{"compound": "Co at the Ir Σ3 (111)[1-10] symmetric tilt GB (fcc)", "system": "one solute atom per 0.77 nm²", "method": "RPBE", "remark": "the same calculation in r2SCAN missed its lab check", "segregation energy at the most stable site, relative to a substitutional site in bulk Ir (negative = favorable segregation) [eV]": -0.13}